Q: What does RPBE give for VTaNb2C4 (I-4m2) (on the lattice of HfTaNb2C4)?
A: The density of states within about 0.2 eV of the Fermi level is 0.481 states/eV per atom.

Task: estimate the DFT (LDA) result for RhCu (P3m1).
Answer: density of states within about 0.2 eV of the Fermi level 1.000 states/eV per atom and mean Fermi velocity 3.532 10⁵ m/s